Computed values

- the reaction cyclo[CH2CH2CH2CH2CH2CH2]* → cyclo[CH2CH2CH2CH2CH2CH]* + H* on Rh(100): rev-vdW-DF2 d(C–H) at the transition state for the bond being cleaved 1.59 Å, rigid-slab imaginary frequency at the first-order saddle point, given as a positive number 657 1/cm, q_Bader(ads) at the TS 0.00 e, ZPE difference between transition state and initial state -0.13 eV